Relaxed structures from a DFT study of the ligand transfer F* + SiCl2(CH3)2 → Cl* + SiFCl(CH3)2, which hands Cl to the added Ga atom (originally bonded to 6 F) on GaF3(01-12) with one added GaF3 unit

They can include metastable forms and reference structures, such as a clean host or a free molecule. Learned potentials proposed many of the starting structures, and made any amorphous part.

A slab (147 F and 49 Ga atoms), relaxed in r2SCAN+rVV10 with the first 56 atoms held:
196
Lattice="14.2072 0 0 0.9766 14.1736 0 0 0 30" pbc="T T F"
F 6.819 0.623 6
F 13.922 0.623 6
F 3.511 4.167 6.001
F 10.614 4.166 6
F 7.306 7.71 6
F 14.411 7.71 6
F 3.999 11.253 6
F 11.103 11.253 6
F 2.131 0.551 7.268
F 9.235 0.551 7.268
F 4.355 1.89 7.332
F 11.459 1.89 7.331
F 5.927 4.095 7.269
F 13.031 4.095 7.268
F 1.047 5.433 7.332
F 8.151 5.433 7.331
F 2.62 7.638 7.269
F 9.723 7.638 7.268
F 4.843 8.977 7.332
F 11.947 8.977 7.331
F 6.415 11.182 7.269
F 13.519 11.181 7.269
F 1.536 12.52 7.332
F 8.639 12.52 7.331
Ga 0.254 0.226 7.605
Ga 7.357 0.226 7.605
Ga 4.05 3.77 7.606
Ga 11.153 3.77 7.605
Ga 0.742 7.313 7.606
Ga 7.846 7.313 7.605
Ga 4.538 10.857 7.606
Ga 11.642 10.857 7.605
Ga 3.792 0.278 8.02
Ga 10.896 0.278 8.02
Ga 0.484 3.821 8.02
Ga 7.588 3.821 8.02
Ga 4.28 7.365 8.02
Ga 11.384 7.365 8.02
Ga 0.973 10.908 8.02
Ga 8.076 10.908 8.02
F 7.137 2.047 8.249
F 14.241 2.047 8.249
F 2.252 3.317 8.225
F 9.355 3.317 8.225
F 3.829 5.591 8.25
F 10.933 5.591 8.249
F 6.048 6.86 8.226
F 13.151 6.86 8.225
F 7.626 9.134 8.249
F 14.729 9.134 8.25
F 2.74 10.403 8.226
F 9.844 10.403 8.225
F 4.318 12.678 8.249
F 11.421 12.678 8.249
F 6.536 13.947 8.225
F 13.639 13.947 8.225
F 4.572 3.448 9.468
F 11.67 3.444 9.465
F 1.25 6.992 9.479
F 8.351 6.997 9.468
F 5.069 10.531 9.461
F 12.143 10.562 9.499
F 1.747 14.075 9.467
F 8.851 14.084 9.468
F 3.413 0.878 9.709
F 10.528 0.863 9.717
F 7.216 4.424 9.71
F 14.327 4.402 9.717
F 3.937 7.966 9.714
F 11.008 7.984 9.693
F 7.718 11.514 9.712
F 14.788 11.522 9.696
F 2.955 11.513 10.814
F 5.761 0.89 10.855
F 12.873 0.88 10.879
F 1.014 2.219 10.902
F 8.115 2.248 10.877
F 2.467 4.41 10.866
F 9.565 4.434 10.869
F 4.845 5.78 10.886
F 11.914 5.775 10.852
F 6.268 7.996 10.913
F 13.372 7.956 10.935
F 1.516 9.311 10.864
F 8.599 9.337 10.88
F 10.064 11.536 10.923
F 5.298 12.872 10.872
F 12.405 12.865 10.927
Ga 0.464 0.448 11.226
Ga 7.565 0.473 11.222
Ga 4.272 4.01 11.223
Ga 11.371 4.005 11.221
Ga 8.064 7.558 11.229
Ga 4.751 11.094 11.211
Ga 0.986 7.526 11.257
Ga 11.864 11.093 11.295
Ga 11.604 7.553 11.436
Ga 1.21 11.087 11.428
Ga 4.023 0.47 11.477
Ga 11.121 0.469 11.493
Ga 0.723 3.994 11.491
Ga 7.821 4.022 11.478
Ga 4.527 7.554 11.493
Ga 8.309 11.114 11.486
F 2.216 0.033 11.823
F 9.307 0.058 11.835
F 3.735 2.297 11.843
F 10.824 2.302 11.832
F 6.017 3.588 11.832
F 13.116 3.575 11.823
F 0.426 5.807 11.85
F 7.512 5.848 11.842
F 2.751 7.072 11.794
F 9.797 7.113 11.782
F 4.213 9.388 11.841
F 11.297 9.369 11.818
F 13.635 10.644 11.83
F 6.496 10.684 11.822
F 0.922 12.913 11.837
F 7.996 12.943 11.838
F 0.095 1.029 13.029
F 7.172 1.122 12.987
F 3.905 4.641 12.997
F 11.011 4.633 13.001
F 0.782 8.088 13.019
F 7.818 8.19 13.036
F 4.373 11.74 12.979
F 11.583 11.662 13.094
F 4.55 0.127 13.24
F 11.655 0.161 13.246
F 1.269 3.631 13.245
F 8.357 3.679 13.237
F 11.901 7.145 13.215
F 1.833 10.848 13.169
F 8.837 10.784 13.237
F 5.037 7.241 13.269
F 2.431 0.964 14.415
F 9.535 1.077 14.424
F 13.391 4.496 14.426
F 8.686 6.001 14.412
F 12.26 9.438 14.352
F 6.736 11.68 14.412
F 13.911 11.819 14.419
F 4.836 2.436 14.487
F 11.941 2.435 14.473
F 6.267 4.568 14.463
F 1.703 5.919 14.477
F 5.338 9.535 14.493
F 9.095 13.112 14.489
F 2.97 8.199 14.567
Ga 0.633 0.721 14.744
Ga 7.742 0.733 14.683
Ga 4.465 4.242 14.692
Ga 11.591 4.233 14.691
Ga 4.945 11.322 14.667
Ga 1.218 7.683 14.839
Ga 8.279 7.771 14.759
F 13.695 7.032 14.914
Ga 12.108 11.286 14.868
F 1.991 13.064 14.899
Ga 11.962 7.697 15.048
F 14.769 9.526 14.956
Ga 1.417 11.26 14.98
Ga 4.243 0.671 15.088
Ga 11.317 0.694 15.097
Ga 0.998 4.229 15.091
Ga 8.084 4.245 15.078
Ga 4.772 7.769 15.135
F 10.1 8.04 15.114
Ga 8.533 11.339 15.088
F 3.255 10.857 15.327
F 6.099 0.282 15.394
F 13.189 0.296 15.431
F 2.842 3.756 15.408
F 9.936 3.817 15.375
F 6.629 7.295 15.386
F 8.044 9.479 15.398
F 10.348 10.889 15.375
F 4.778 12.978 15.444
F 11.829 13.059 15.402
F 0.54 2.385 15.497
F 7.602 2.408 15.452
F 4.314 5.918 15.457
F 11.479 5.894 15.532
F 12.804 10.79 16.535
F 3.814 1.212 16.684
F 10.957 1.301 16.691
F 0.586 4.84 16.668
F 7.766 4.884 16.666
F 1.076 8.046 16.705
F 12.533 8.304 16.711
F 8.111 11.876 16.69
F 4.512 8.35 16.753
F 1.103 10.977 16.786
Ga 14.061 9.478 17.131
F 14.008 9.502 18.845

A slab (2 C, 2 Cl, 147 F, 49 Ga, 6 H and 1 Si atoms), relaxed in r2SCAN+rVV10 with the first 56 atoms held:
207
Lattice="14.2072 0 0 0.9766 14.1736 0 0 0 30" pbc="T T F"
F 6.819 0.623 6
F 13.922 0.623 6
F 3.511 4.167 6.001
F 10.614 4.166 6
F 7.306 7.71 6
F 14.411 7.71 6
F 3.999 11.253 6
F 11.103 11.253 6
F 2.131 0.551 7.268
F 9.235 0.551 7.268
F 4.355 1.89 7.332
F 11.459 1.89 7.331
F 5.927 4.095 7.269
F 13.031 4.095 7.268
F 1.047 5.433 7.332
F 8.151 5.433 7.331
F 2.62 7.638 7.269
F 9.723 7.638 7.268
F 4.843 8.977 7.332
F 11.947 8.977 7.331
F 6.415 11.182 7.269
F 13.519 11.181 7.269
F 1.536 12.52 7.332
F 8.639 12.52 7.331
Ga 0.254 0.226 7.605
Ga 7.357 0.226 7.605
Ga 4.05 3.77 7.606
Ga 11.153 3.77 7.605
Ga 0.742 7.313 7.606
Ga 7.846 7.313 7.605
Ga 4.538 10.857 7.606
Ga 11.642 10.857 7.605
Ga 3.792 0.278 8.02
Ga 10.896 0.278 8.02
Ga 0.484 3.821 8.02
Ga 7.588 3.821 8.02
Ga 4.28 7.365 8.02
Ga 11.384 7.365 8.02
Ga 0.973 10.908 8.02
Ga 8.076 10.908 8.02
F 7.137 2.047 8.249
F 14.241 2.047 8.249
F 2.252 3.317 8.225
F 9.355 3.317 8.225
F 3.829 5.591 8.25
F 10.933 5.591 8.249
F 6.048 6.86 8.226
F 13.151 6.86 8.225
F 7.626 9.134 8.249
F 14.729 9.134 8.25
F 2.74 10.403 8.226
F 9.844 10.403 8.225
F 4.318 12.678 8.249
F 11.421 12.678 8.249
F 6.536 13.947 8.225
F 13.639 13.947 8.225
F 4.574 3.441 9.462
F 11.67 3.443 9.464
F 1.249 6.99 9.478
F 8.354 6.994 9.467
F 5.039 10.56 9.501
F 12.152 10.559 9.491
F 1.747 14.075 9.468
F 8.856 14.085 9.465
F 3.404 0.868 9.71
F 10.526 0.87 9.714
F 7.213 4.428 9.708
F 14.32 4.407 9.714
F 3.931 7.962 9.712
F 11.002 7.988 9.69
F 7.717 11.519 9.707
F 14.801 11.533 9.695
F 5.758 0.89 10.838
F 11.91 5.779 10.846
F 12.87 0.884 10.874
F 1.007 2.225 10.895
F 8.114 2.253 10.87
F 2.461 4.413 10.856
F 9.563 4.438 10.865
F 4.843 5.774 10.87
F 6.269 7.989 10.908
F 13.372 7.958 10.927
F 1.515 9.314 10.856
F 8.613 9.333 10.869
F 2.969 11.526 10.883
F 10.068 11.54 10.904
F 5.29 12.861 10.933
F 12.406 12.872 10.918
Ga 0.461 0.451 11.223
Ga 7.561 0.477 11.215
Ga 4.268 4.008 11.211
Ga 11.367 4.009 11.217
Ga 8.065 7.562 11.226
Ga 0.987 7.531 11.252
Ga 4.76 11.083 11.305
Ga 11.866 11.097 11.279
Ga 11.603 7.558 11.428
Ga 1.213 11.092 11.424
Ga 4.019 0.471 11.471
Ga 11.119 0.474 11.49
Ga 0.719 4 11.485
Ga 7.818 4.025 11.474
Ga 4.526 7.544 11.485
Ga 8.316 11.114 11.473
F 2.208 0.049 11.838
F 9.306 0.067 11.833
F 3.728 2.301 11.83
F 10.824 2.307 11.833
F 6.014 3.592 11.829
F 13.112 3.584 11.825
F 0.423 5.813 11.849
F 7.516 5.852 11.843
F 2.744 7.066 11.794
F 9.798 7.12 11.789
F 11.302 9.373 11.814
F 13.635 10.649 11.819
F 6.525 10.652 11.823
F 0.917 12.919 11.844
F 7.999 12.944 11.828
F 4.204 9.358 11.855
F 0.079 1.052 13.019
F 7.174 1.141 12.973
F 3.892 4.64 12.981
F 11.005 4.638 12.998
F 0.768 8.102 13.017
F 7.811 8.198 13.036
F 4.465 11.629 13.116
F 11.584 11.674 13.073
F 4.566 0.167 13.222
F 11.654 0.172 13.245
F 1.258 3.63 13.241
F 8.363 3.693 13.234
F 11.915 7.141 13.204
F 1.819 10.824 13.164
F 8.856 10.774 13.217
F 5.046 7.194 13.255
F 12.286 9.437 14.331
F 2.423 1.036 14.425
F 9.541 1.098 14.437
F 13.385 4.505 14.431
F 6.268 4.581 14.445
F 8.674 6.019 14.436
F 13.906 11.83 14.392
F 9.122 13.127 14.393
F 4.855 2.446 14.465
F 11.936 2.444 14.496
F 1.702 5.917 14.457
F 2.964 8.196 14.53
F 5.329 9.478 14.489
F 6.777 11.689 14.454
Ga 0.629 0.749 14.725
Ga 7.745 0.733 14.664
Ga 4.464 4.239 14.669
Ga 11.583 4.244 14.687
Ga 1.223 7.68 14.821
Ga 8.272 7.798 14.759
Ga 12.113 11.291 14.838
F 13.697 7.038 14.921
Ga 1.411 11.281 14.947
Ga 5.005 11.276 14.911
F 1.982 13.088 14.86
Ga 11.961 7.704 15.026
F 14.751 9.533 14.984
Ga 4.249 0.694 15.056
Ga 11.316 0.695 15.099
Ga 0.997 4.233 15.084
Ga 8.075 4.251 15.072
Ga 4.768 7.749 15.104
F 10.102 8.055 15.093
Ga 8.572 11.372 15.053
F 10.372 10.854 15.325
F 4.69 13.069 15.342
F 6.108 0.269 15.375
F 13.193 0.305 15.428
F 7.594 2.409 15.437
F 2.839 3.748 15.393
F 9.93 3.832 15.38
F 4.309 5.898 15.442
F 6.632 7.318 15.416
F 8.059 9.51 15.415
F 3.198 10.842 15.353
F 11.826 13.057 15.387
F 0.519 2.402 15.509
F 11.474 5.908 15.527
F 12.787 10.798 16.52
F 3.888 1.243 16.677
F 10.969 1.266 16.71
F 0.601 4.864 16.66
F 7.745 4.859 16.672
F 1.096 8.045 16.692
F 12.53 8.312 16.699
F 8.358 12 16.668
F 4.416 8.196 16.755
F 1.065 11.039 16.765
Ga 14.054 9.485 17.065
Cl 5.658 10.951 17.193
H 2.713 12.783 17.321
H 2.843 9.477 17.964
H 4.014 13.751 18.052
C 3.308 12.937 18.22
Si 4.159 11.385 18.712
F 14.075 9.523 18.789
C 3.175 9.857 18.929
H 2.627 13.218 19.029
H 3.778 9.077 19.393
H 2.302 10.059 19.554
Cl 5.35 11.731 20.328

A slab (2 C, 2 Cl, 147 F, 49 Ga, 6 H and 1 Si atoms), relaxed in r2SCAN+rVV10 with the first 56 atoms held:
207
Lattice="14.2072 0 0 0.9766 14.1736 0 0 0 30" pbc="T T F"
F 6.819 0.623 6
F 13.922 0.623 6
F 3.511 4.167 6.001
F 10.614 4.166 6
F 7.306 7.71 6
F 14.411 7.71 6
F 3.999 11.253 6
F 11.103 11.253 6
F 2.131 0.551 7.268
F 9.235 0.551 7.268
F 4.355 1.89 7.332
F 11.459 1.89 7.331
F 5.927 4.095 7.269
F 13.031 4.095 7.268
F 1.047 5.433 7.332
F 8.151 5.433 7.331
F 2.62 7.638 7.269
F 9.723 7.638 7.268
F 4.843 8.977 7.332
F 11.947 8.977 7.331
F 6.415 11.182 7.269
F 13.519 11.181 7.269
F 1.536 12.52 7.332
F 8.639 12.52 7.331
Ga 0.254 0.226 7.605
Ga 7.357 0.226 7.605
Ga 4.05 3.77 7.606
Ga 11.153 3.77 7.605
Ga 0.742 7.313 7.606
Ga 7.846 7.313 7.605
Ga 4.538 10.857 7.606
Ga 11.642 10.857 7.605
Ga 3.792 0.278 8.02
Ga 10.896 0.278 8.02
Ga 0.484 3.821 8.02
Ga 7.588 3.821 8.02
Ga 4.28 7.365 8.02
Ga 11.384 7.365 8.02
Ga 0.973 10.908 8.02
Ga 8.076 10.908 8.02
F 7.137 2.047 8.249
F 14.241 2.047 8.249
F 2.252 3.317 8.225
F 9.355 3.317 8.225
F 3.829 5.591 8.25
F 10.933 5.591 8.249
F 6.048 6.86 8.226
F 13.151 6.86 8.225
F 7.626 9.134 8.249
F 14.729 9.134 8.25
F 2.74 10.403 8.226
F 9.844 10.403 8.225
F 4.318 12.678 8.249
F 11.421 12.678 8.249
F 6.536 13.947 8.225
F 13.639 13.947 8.225
F 4.575 3.439 9.46
F 11.67 3.444 9.464
F 1.248 6.992 9.478
F 8.354 6.995 9.468
F 5.041 10.559 9.5
F 12.15 10.561 9.493
F 1.748 14.074 9.466
F 8.857 14.083 9.463
F 3.401 0.872 9.707
F 10.524 0.87 9.714
F 7.213 4.428 9.708
F 14.319 4.405 9.714
F 3.934 7.962 9.713
F 11.004 7.986 9.691
F 7.721 11.518 9.709
F 14.803 11.531 9.696
F 5.757 0.888 10.834
F 11.911 5.778 10.849
F 12.868 0.886 10.87
F 1.008 2.223 10.896
F 8.112 2.252 10.869
F 2.461 4.409 10.853
F 9.563 4.437 10.866
F 4.843 5.773 10.868
F 6.27 7.988 10.91
F 13.371 7.957 10.926
F 1.516 9.314 10.86
F 8.615 9.332 10.873
F 2.971 11.525 10.884
F 10.07 11.541 10.91
F 5.291 12.861 10.924
F 12.405 12.872 10.919
Ga 0.459 0.451 11.22
Ga 7.56 0.475 11.212
Ga 4.268 4.007 11.208
Ga 11.368 4.009 11.218
Ga 8.065 7.562 11.228
Ga 0.986 7.531 11.254
Ga 4.761 11.083 11.302
Ga 11.867 11.097 11.284
Ga 11.603 7.558 11.431
Ga 1.214 11.092 11.428
Ga 4.017 0.469 11.464
Ga 11.118 0.474 11.489
Ga 0.719 3.999 11.485
Ga 7.818 4.025 11.475
Ga 4.526 7.543 11.487
Ga 8.318 11.113 11.478
F 2.208 0.046 11.833
F 9.304 0.067 11.832
F 3.731 2.298 11.83
F 10.823 2.307 11.833
F 6.014 3.591 11.829
F 13.112 3.582 11.825
F 0.424 5.811 11.849
F 7.517 5.851 11.845
F 2.745 7.064 11.792
F 9.798 7.118 11.788
F 11.301 9.373 11.815
F 13.635 10.649 11.82
F 6.526 10.652 11.822
F 0.913 12.921 11.839
F 8 12.944 11.83
F 4.206 9.359 11.857
F 0.077 1.047 13.018
F 7.166 1.14 12.97
F 3.889 4.638 12.977
F 11.007 4.639 12.999
F 0.762 8.095 13.016
F 7.814 8.198 13.039
F 4.475 11.641 13.113
F 11.588 11.673 13.08
F 4.567 0.155 13.215
F 11.653 0.171 13.243
F 1.259 3.629 13.241
F 8.364 3.688 13.234
F 11.912 7.145 13.209
F 1.816 10.843 13.167
F 8.86 10.778 13.224
F 5.048 7.189 13.254
F 12.278 9.441 14.336
F 2.421 1.021 14.406
F 9.539 1.101 14.419
F 13.388 4.503 14.436
F 6.27 4.574 14.443
F 8.671 6.017 14.438
F 6.783 11.691 14.446
F 13.913 11.837 14.406
F 9.117 13.129 14.418
F 4.856 2.442 14.455
F 11.935 2.446 14.492
F 1.698 5.917 14.476
F 2.961 8.191 14.506
F 5.335 9.471 14.487
Ga 0.622 0.74 14.724
Ga 7.746 0.738 14.657
Ga 4.465 4.238 14.662
Ga 11.586 4.246 14.689
Ga 1.221 7.688 14.828
Ga 8.269 7.796 14.763
Ga 12.117 11.293 14.848
F 13.696 7.037 14.924
Ga 5.01 11.272 14.903
F 1.988 13.093 14.899
Ga 4.239 0.698 15.032
Ga 11.963 7.708 15.034
F 14.757 9.536 14.976
Ga 1.417 11.28 14.965
Ga 11.311 0.698 15.095
Ga 1 4.229 15.086
Ga 8.076 4.251 15.074
Ga 4.756 7.745 15.105
F 10.1 8.052 15.097
Ga 8.566 11.367 15.064
F 3.205 10.844 15.323
F 10.369 10.869 15.342
F 6.104 0.284 15.376
F 13.182 0.307 15.427
F 7.597 2.407 15.442
F 2.843 3.736 15.385
F 9.93 3.833 15.38
F 4.309 5.889 15.438
F 6.627 7.32 15.418
F 8.061 9.508 15.421
F 4.727 13.062 15.374
F 11.821 13.062 15.39
F 0.527 2.389 15.506
F 11.475 5.908 15.531
F 12.797 10.8 16.524
F 3.864 1.228 16.662
F 10.946 1.279 16.7
F 0.607 4.819 16.677
F 7.741 4.851 16.675
F 1.087 8.047 16.696
F 4.379 8.171 16.75
F 12.531 8.317 16.705
F 8.325 11.992 16.683
F 1.083 11.02 16.78
Ga 14.067 9.486 17.091
Cl 5.573 10.782 17.178
H 3.388 13.442 17.48
H 6.479 14.113 17.833
H 2.727 12.03 18.355
C 3.429 12.862 18.402
Si 5.141 12.269 18.705
C 6.512 13.481 18.72
F 14.049 9.54 18.811
H 7.475 12.974 18.765
H 3.136 13.516 19.227
H 6.398 14.121 19.599
Cl 5.203 11.09 20.365

A slab (2 C, 2 Cl, 147 F, 49 Ga, 6 H and 1 Si atoms), relaxed in r2SCAN+rVV10 with the first 56 atoms held:
207
Lattice="14.2072 0 0 0.9766 14.1736 0 0 0 30" pbc="T T F"
F 6.819 0.623 6
F 13.922 0.623 6
F 3.511 4.167 6.001
F 10.614 4.166 6
F 7.306 7.71 6
F 14.411 7.71 6
F 3.999 11.253 6
F 11.103 11.253 6
F 2.131 0.551 7.268
F 9.235 0.551 7.268
F 4.355 1.89 7.332
F 11.459 1.89 7.331
F 5.927 4.095 7.269
F 13.031 4.095 7.268
F 1.047 5.433 7.332
F 8.151 5.433 7.331
F 2.62 7.638 7.269
F 9.723 7.638 7.268
F 4.843 8.977 7.332
F 11.947 8.977 7.331
F 6.415 11.182 7.269
F 13.519 11.181 7.269
F 1.536 12.52 7.332
F 8.639 12.52 7.331
Ga 0.254 0.226 7.605
Ga 7.357 0.226 7.605
Ga 4.05 3.77 7.606
Ga 11.153 3.77 7.605
Ga 0.742 7.313 7.606
Ga 7.846 7.313 7.605
Ga 4.538 10.857 7.606
Ga 11.642 10.857 7.605
Ga 3.792 0.278 8.02
Ga 10.896 0.278 8.02
Ga 0.484 3.821 8.02
Ga 7.588 3.821 8.02
Ga 4.28 7.365 8.02
Ga 11.384 7.365 8.02
Ga 0.973 10.908 8.02
Ga 8.076 10.908 8.02
F 7.137 2.047 8.249
F 14.241 2.047 8.249
F 2.252 3.317 8.225
F 9.355 3.317 8.225
F 3.829 5.591 8.25
F 10.933 5.591 8.249
F 6.048 6.86 8.226
F 13.151 6.86 8.225
F 7.626 9.134 8.249
F 14.729 9.134 8.25
F 2.74 10.403 8.226
F 9.844 10.403 8.225
F 4.318 12.678 8.249
F 11.421 12.678 8.249
F 6.536 13.947 8.225
F 13.639 13.947 8.225
F 4.574 3.441 9.461
F 11.67 3.444 9.464
F 1.25 6.991 9.478
F 8.356 6.994 9.466
F 5.042 10.557 9.5
F 12.15 10.56 9.492
F 1.746 14.076 9.468
F 8.855 14.085 9.465
F 3.406 0.868 9.71
F 10.525 0.87 9.714
F 7.214 4.428 9.708
F 14.321 4.407 9.714
F 3.928 7.966 9.709
F 11.003 7.987 9.691
F 7.72 11.516 9.709
F 14.803 11.53 9.697
F 5.758 0.891 10.839
F 11.91 5.779 10.846
F 12.868 0.885 10.873
F 1.007 2.225 10.896
F 8.113 2.253 10.871
F 2.462 4.414 10.857
F 9.563 4.439 10.866
F 4.843 5.773 10.864
F 6.271 7.989 10.901
F 13.373 7.958 10.927
F 1.517 9.314 10.857
F 8.615 9.333 10.873
F 2.969 11.522 10.883
F 10.068 11.539 10.912
F 5.291 12.861 10.931
F 12.405 12.871 10.917
Ga 0.46 0.452 11.224
Ga 7.56 0.477 11.217
Ga 4.268 4.007 11.211
Ga 11.367 4.009 11.218
Ga 8.066 7.562 11.225
Ga 0.988 7.531 11.252
Ga 4.761 11.082 11.301
Ga 11.867 11.097 11.283
Ga 11.604 7.558 11.428
Ga 1.214 11.092 11.428
Ga 4.019 0.471 11.473
Ga 11.118 0.474 11.489
Ga 0.72 4 11.485
Ga 7.818 4.025 11.476
Ga 4.527 7.542 11.475
Ga 8.316 11.114 11.479
F 2.208 0.046 11.833
F 9.305 0.066 11.832
F 3.727 2.302 11.829
F 10.823 2.308 11.832
F 6.014 3.594 11.831
F 13.112 3.586 11.825
F 7.516 5.853 11.843
F 2.747 7.065 11.793
F 9.798 7.121 11.791
F 11.302 9.373 11.815
F 13.635 10.647 11.819
F 6.524 10.651 11.824
F 0.915 12.919 11.842
F 7.998 12.944 11.83
F 0.425 5.814 11.85
F 4.208 9.354 11.854
F 0.076 1.049 13.019
F 7.175 1.141 12.976
F 3.896 4.644 12.982
F 11.006 4.64 12.999
F 0.773 8.106 13.016
F 7.808 8.198 13.037
F 4.464 11.623 13.11
F 11.588 11.672 13.077
F 4.57 0.168 13.221
F 11.649 0.169 13.244
F 1.26 3.63 13.241
F 8.363 3.694 13.236
F 11.918 7.14 13.203
F 5.061 7.186 13.241
F 1.814 10.83 13.169
F 8.844 10.774 13.228
F 12.293 9.436 14.331
F 2.421 1.039 14.398
F 9.534 1.091 14.443
F 13.388 4.5 14.437
F 6.27 4.586 14.449
F 8.675 6.019 14.436
F 13.91 11.829 14.399
F 9.11 13.123 14.406
F 4.859 2.445 14.461
F 11.93 2.443 14.481
F 1.707 5.914 14.454
F 2.975 8.185 14.519
F 5.339 9.474 14.483
F 6.771 11.682 14.486
Ga 0.634 0.747 14.725
Ga 7.738 0.731 14.669
Ga 4.467 4.234 14.669
Ga 11.585 4.242 14.687
Ga 1.228 7.677 14.817
Ga 8.279 7.798 14.756
Ga 12.118 11.29 14.844
F 13.703 7.032 14.914
Ga 4.988 11.265 14.906
F 1.99 13.09 14.867
Ga 11.97 7.703 15.025
F 14.757 9.532 14.993
Ga 1.418 11.29 14.96
Ga 4.237 0.69 15.059
Ga 11.316 0.695 15.098
Ga 1 4.23 15.085
Ga 8.076 4.25 15.076
Ga 4.775 7.744 15.074
F 10.109 8.052 15.089
Ga 8.571 11.367 15.071
F 3.198 10.816 15.341
F 10.375 10.849 15.322
F 4.681 13.061 15.319
F 6.102 0.273 15.383
F 13.192 0.306 15.42
F 7.593 2.413 15.44
F 2.845 3.752 15.395
F 9.93 3.835 15.384
F 4.317 5.903 15.442
F 6.635 7.319 15.418
F 8.067 9.5 15.43
F 11.827 13.057 15.394
F 0.523 2.4 15.508
F 11.479 5.907 15.527
F 12.792 10.793 16.525
F 3.85 1.25 16.663
F 10.977 1.288 16.703
F 0.615 4.863 16.663
F 7.743 4.872 16.673
F 1.114 8.03 16.685
F 4.44 8.228 16.728
F 12.545 8.309 16.695
F 8.389 11.989 16.693
F 1.071 11.043 16.772
Ga 14.075 9.486 17.062
Cl 5.641 11.118 17.227
H 2.872 9.088 18.16
H 6.015 7.911 18.415
F 14.097 9.481 18.785
H 2.624 10.733 18.808
C 3.147 9.787 18.947
Si 4.959 10.047 18.999
C 6.132 8.648 19.208
H 7.156 9.023 19.218
H 2.831 9.375 19.909
H 5.939 8.168 20.17
Cl 5.385 11.468 20.409
